Simulation summary

compound & space group & system & functional & remark & pair interaction energy (negative = attractive) [eV] \\
\hline
C$_{13}$F$_2$Hf$_3$Mo$_3$Zr$_9$ & P1 & large pair separation & HSE06 & doubtful: it includes the strain energy of another functional's geometry & -0.748 \\
Ir$_{11}$PdTa$_4$ & Amm2 & near configuration & HSE06 & doubtful: it includes the strain energy of another functional's geometry & -0.056 \\